DFT results

Formula	Symmetry	Case	Theory	Remark	Surface energy [J/m²]
PtGe₂(111) slab	Fm3̄m	10.4 Å thick film	r2SCAN+SOC	-	0.63
TiHfS₄(100) slab	P2₁	11.6 Å thick film	hybrid DFT (HSE06)	-	0.48
HgCd₂SSe₂(100) slab	I4̄m2	8.5 Å thick film	PET-MAD-S 1.6 (machine-learned potential)	-	0.32
Sn₃Pt₇(100) slab	C2/m	7.6 Å thick film	DFT (PBEsol)	-	1.10
InGaNAs	R3m	(11-20) surface, 7.4 Å film	DFT (r2SCAN)	-	0.27
Bi2O2Se	C2/c	(001) surface, 8.6 Å film	hybrid DFT (HSE06)	-	0.33
RbCs₂AsF₆(110) slab	Fm3̄m	10.0 Å thick film	DFT (r2SCAN)	-	0.27
AgY₅(101) slab	P4/mmm	13.6 Å thick film	SevenNet-0 (machine-learned potential)	-	0.75
Ga₂Ir(101̄0) slab	P6̄2m	6.1 Å thick film	hybrid DFT (HSE06)	doubtful: it includes the strain energy of another functional's geometry	1.46
In₅Au₃Sb(010) slab	Imm2	13.9 Å thick film	GAM	doubtful: it includes the strain energy of another functional's geometry	0.23
Cu2P	Fm-3m	(111) surface, 6.2 Å film	r2SCAN+D3(BJ)	-	1.26
Zr₃Mg(001) slab	Pmmn	11.0 Å thick film	WC	doubtful: it includes the strain energy of another functional's geometry	1.41